| compound | symmetry | functional | volume [Å³ per atom] |
|---|---|---|---|
| WMn$_{2}$Pt$_{5}$ | No. 65 | DFT (r2SCAN) | 14.9 |
| A-site-ordered perovskite LaCu$_{3}$V$_{4}$O$_{12}$ | - | DFT (r2SCAN) | 9.9 |